CsAgCuTaTe$_{4}$ (Ama2) | r²SCAN | bulk modulus: 16 GPa